First-principles data

RbMgBi (P4/nmm), -1.5% biaxial strain in the (110) plane; DFT-PBEsol (remark: without LO-TO splitting); top optical phonon: 246 cm⁻¹
hexagonal Sc4SnO2Se (P-6m2); DFT (r2SCAN); density: 5.308 g/cm³; mean distance to the nearest neighbour: 2.414 Å; lattice constant a: 3.373 Å; lattice constant c: 13.01 Å; mean distance from the O site to its 6 nearest neighbours: 2.266 Å
ZnTe, shear strain of +0.75% between the [110] and [001] directions; DD-r2SCANH; calculated band gap: 2.37 eV [expt.: unstrained ZnTe (sphalerite, F-43m): band gap 2.25 eV (at Γ)]
rhombohedral Sc2SeTe2 (R-3m); LDA (VWN) (remark: doubtful: the gap is so narrow that the bands may be crossed or inverted); calculated smallest direct gap: 0.881 eV
rhombohedral ordered In0.25Ga0.75Te0.5Se0.5 (R3m), (0001)-plane biaxial strain: -0.5%; r2SCAN+D3(BJ); strain normal to the (0001) plane: 0.329 %
rhombohedral Ga2AlBP4 (R3m); hybrid DFT (HSE06); volume: 18.2 Å³ per atom
AgGeSeS2 (C2/m); rVV10; volume: 23.8 Å³ per atom
rhombohedral Na3AuTe2 (R-3c); DFT-PBEsol; energy of formation: -0.70 eV per atom
Ga2SSe2 (Imm2), +1% biaxial strain in the (001) plane; r2SCAN+D3(BJ); calculated smallest direct gap: 1.846 eV
ScGeSe3 (R-3); HSE06+D3(BJ); energy of formation: -1.14 eV per atom
tetragonal AgIn2AsTe2 (I-4m2); DFT (r2SCAN) (remark: doubtful: the gap is so narrow that the bands may be crossed or inverted); calculated band gap: 0.10 eV
monoclinic Pd2P4S11O (P2); DFT-PBEsol; energy of formation: -0.34 eV per atom